Task: estimate the r²SCAN with semicore states result for an O atom (bonded to 3 Ga at 1.82 to 1.99 Å) in a-InGaO (In:Ga = 1:5) (quenched structure 8, no defects) (remark: such values missed their lab check; a learned potential made the glass).
Answer: ¹⁷O quadrupole coupling C_Q (eQV_zz/h) 5.00 MHz

Task: estimate the DFT-r2SCAN result for an O atom (neighbours Ga at 1.81 Å (which has 4 O), Zn at 1.88 Å (4 O), In at 2.10 Å (5 O); 3.72 Å from the defect) at an O vacancy with one H 3.6 Å away (charge -1; as H on metal; the missing O was bonded to 2 In and 1 Zn; the metals nearest to the vacant site are Zn at 1.4 Å, Ga at 1.5 Å, In at 2.4 Å, Zn at 2.9 Å and Zn at 3.5 Å) in a-InGaZnO4 obtained at a quenching rate of 3 K ps⁻¹ (remark: such values missed their lab check; a learned potential made the glass; metals trap two of the electrons, and in HSE06 such forms are almost never as stable as charge +1).
Answer: ¹⁷O quadrupole coupling C_Q (eQV_zz/h) 5.51 MHz and quadrupole asymmetry parameter η 0.39

Q: What does r²SCAN with semicore states give for an O atom (bonded to 2 Ga and 1 Zn at 1.85 to 1.97 Å) in a-GaZnO (Ga:Zn = 5:1) (quenched structure 5, no defects) (remark: such values missed their lab check; a learned potential made the glass)?
A: The ¹⁷O quadrupole coupling C_Q (eQV_zz/h) is 5.10 MHz.

Task: estimate the LAK on r²SCAN geometries result for an O atom (bonded to 3 Zn; 2.80 Å from the defect) at an O vacancy holding two H (charge 0; as two H on metals; the missing O was bonded to 1 Ga and 3 Zn; nearest metals Zn at 1.6 Å, Ga at 2.0 Å, Zn at 2.2 Å, Zn at 2.3 Å and Ga at 3.3 Å) in a-GaZnO (Ga:Zn = 1:5) (remark: such values missed their lab check; a learned potential made the glass).
Answer: ¹⁷O quadrupole coupling C_Q (eQV_zz/h) 4.06 MHz